Calculated properties

| Crystal | Space group | Theory | Result |
|---|---|---|---|
| cesium beryllium manganese sulfide (Cs2BeMn2S4) | No. 134 | r2SCAN+rVV10 | density 3.78 g/cm³; cohesive energy 4.05 eV/atom |
| copper cadmium iodide (CuCdI3) | No. 164 | r2SCAN+rVV10 | density 5.69 g/cm³; energy above competing phases 44 meV/atom; cohesive energy 2.42 eV/atom |